DFT results

We ran HLE17 on MgZn3S2Se2 (Cmm2) and found that its effective mass of electrons is 0.22 m_0.

When ZrIr$_6$Al (P4/mmm, #123) (+1% strain applied along the [001] axis) is calculated with PET-MAD-S 1.6 (machine-learned potential), the strain energy per atom is 1.022 meV atom⁻¹ and the σ$_{uniaxial}$ (tensile > 0) is 2.272 GPa.

When Mn4NiC2As (P-6m2) is calculated with PBEsol+DMFT, the theoretical energy band gap is 0.00 eV.

When Cs2Eu2AsSb (P4mm) is calculated with r²SCAN, the atomic volume is 43.0 A^3/atom.